r2SCAN+D3(BJ) run on PbGeAs2 [R3m] finished: density of states within about 0.2 eV of the Fermi energy = 0.057 states/eV per atom
DFT (r2SCAN) run on merenskyite (palladium ditelluride), at 3 GPa finished: density of states within about 0.2 eV of the Fermi energy = 0.459 states/eV per atom, mean Fermi speed = 6.996 10⁵ m/s, melting point = 1074 K [observed: PdTe2 (CdI2 type, P-3m1) at ambient pressure: melting point 740 °C, or 1013 K]
r2SCAN+rVV10 run on TaNb2N3 [Cm], -2.4% biaxial strain in the (001) plane finished: density of states within about 0.2 eV of the Fermi energy = 0.060 states/eV per atom
DFT (PBEsol) run on Co2PdNi [R-3m], -3% biaxial strain in the (0001) plane, other dimensions held finished: density of states within about 0.2 eV of the Fermi energy = 1.104 states/eV per atom, spin polarisation in the vicinity of the Fermi level = -60.45 %, maximum spin magnetic moment on a single atom = 1.701 μB, ΔE vs. the undeformed cell = 40.27 meV atom⁻¹, average in-plane normal stress (+ tensile, − compressive) = -20.30 GPa
DFT (PBE) run on Li4Tl2CSe [R-3m] finished: density of states within about 0.2 eV of the Fermi energy = 0.267 states/eV per atom
DFT (r2SCAN) run on Cd2AgIn [F-43m] finished: density of states within about 0.2 eV of the Fermi energy = 0.351 states/eV per atom, mean Fermi speed = 13.53 10⁵ m/s
LDA (VWN) run on δ-Sb2Te (remark: doubtful) finished: density of states within about 0.2 eV of the Fermi energy = 0.082 states/eV per atom
DFT (PBEsol) run on Zr2V3Fe [R-3m] finished: density of states within about 0.2 eV of the Fermi energy = 0.962 states/eV per atom
DFT (r2SCAN) run on Sc2RuFeO6 [R3] (remark: doubtful: the cells may be in different spin or electronic states, so their differences needn't come from the stated change) finished: density of states within about 0.2 eV of the Fermi energy = 0.411 states/eV per atom, spin polarisation in the vicinity of the Fermi level = 96.71 %
LDA+U run on copper aluminum oxide (CuAlO2) [P3m1] (remark: doubtful) finished: density of states within about 0.2 eV of the Fermi energy = 0.105 states/eV per atom
DFT (PBE) run on Ag2CuSn [Pm], +3.6% uniaxial strain along [010] finished: density of states within about 0.2 eV of the Fermi energy = 0.286 states/eV per atom, σ_uniaxial (tensile > 0) = 1.887 GPa
DFT (PBE) run on Hf4CN3 [C2/m], -3% biaxial strain in the (001) plane finished: density of states within about 0.2 eV of the Fermi energy = 0.243 states/eV per atom, average in-plane normal stress (+ tensile, − compressive) = -18.74 GPa
DFT (r2SCAN) run on CuCoAl2 [Fm-3m], on the lattice of IrCoAl2 finished: density of states within about 0.2 eV of the Fermi energy = 0.500 states/eV per atom, mean Fermi speed = 5.227 10⁵ m/s, spin polarisation in the vicinity of the Fermi level = -43.59 %, maximum spin magnetic moment on a single atom = 0.685 μB
DFT (r2SCAN) run on PtPdSi2 [Pmc2_1], +1% uniaxial strain along [001] finished: density of states within about 0.2 eV of the Fermi energy = 0.233 states/eV per atom, ΔE vs. the undeformed cell = 1.048 meV atom⁻¹, σ_uniaxial (tensile > 0) = 2.071 GPa
PW91 run on WSiC2 [P3m1], +3% shear strain between [11-20] and [1-100] finished: density of states within about 0.2 eV of the Fermi energy = 0.381 states/eV per atom
DFT (PBEsol) run on Si5C3 [Cm], -1.6% biaxial strain in the (001) plane finished: density of states within about 0.2 eV of the Fermi energy = 0.121 states/eV per atom, ΔE vs. the undeformed cell = 5.893 meV atom⁻¹, average in-plane normal stress (+ tensile, − compressive) = -4.527 GPa
DFT-LDA run on AgIn [R-3m], +3% biaxial strain in the (0001) plane finished: density of states within about 0.2 eV of the Fermi energy = 0.380 states/eV per atom, average in-plane normal stress (+ tensile, − compressive) = 2.564 GPa
DFT (PBE) run on AuCuSn2 [Pnnm], +3% biaxial strain in the (100) plane finished: density of states within about 0.2 eV of the Fermi energy = 0.359 states/eV per atom, ΔE vs. the undeformed cell = 15.75 meV atom⁻¹, average in-plane normal stress (+ tensile, − compressive) = 3.837 GPa
rev-vdW-DF2 run on WZrSe3Te [P3m1], on the lattice of WMoSe3Te finished: density of states within about 0.2 eV of the Fermi energy = 0.380 states/eV per atom
DFT (PBE) run on Zn2Al5 [C2/m], -1.5% biaxial strain in the (001) plane finished: density of states within about 0.2 eV of the Fermi energy = 0.382 states/eV per atom, average in-plane normal stress (+ tensile, − compressive) = -1.540 GPa
DFT (PBE) run on PdZnAl6 [Pmmm], -3% uniaxial strain along [100], other dimensions held finished: density of states within about 0.2 eV of the Fermi energy = 0.336 states/eV per atom, ΔE vs. the undeformed cell = 6.186 meV atom⁻¹, σ_uniaxial (tensile > 0) = -4.098 GPa
WC run on CoNi3B2 [Fmm2], +2% uniaxial strain along [001] finished: density of states within about 0.2 eV of the Fermi energy = 0.755 states/eV per atom, spin polarisation in the vicinity of the Fermi level = -15.19 %, maximum spin magnetic moment on a single atom = 0.512 μB
rSCAN run on MoAg [Cmmm], +1% uniaxial strain along [001] finished: density of states within about 0.2 eV of the Fermi energy = 0.683 states/eV per atom, mean Fermi speed = 5.721 10⁵ m/s
DFT (PBEsol) run on CrCoI4 [Cmmm], at 2 GPa finished: density of states within about 0.2 eV of the Fermi energy = 0.741 states/eV per atom, spin polarisation in the vicinity of the Fermi level = 87.01 %, maximum spin magnetic moment on a single atom = 3.063 μB